Computed values

[HSE06@PBE] HfMoN2O2 (C2/m, no. 12): theoretical E_g^dir = 2.349 eV
[PBE+D3(BJ)] MoSTe (R3m, no. 160), nanosheet, 3 layers: average nearest-neighbor distance = 2.514 Å, thickness d from the bottommost to the topmost atom = 16.07 Å, mean interlayer distance = 6.341 Å
[MEAM (force field)] delta-Ni2Al3 (P-3m1, no. 164), (0001) slab, 14.8 Å film: surface energy = 1.2 J/m^2
[SevenNet-l3i5 (machine-learned potential)] MgZn5O6 (P3m1), neutral Zn vacancy (site 5 of 5), 36-atom cell, from the pure elements: ΔE_f = 5.2 eV